Simulation summary

(001)-oriented AgBiSr surface (space group P4/nmm), 22.5-Å-thick slab | r2SCAN | work function 2.4 eV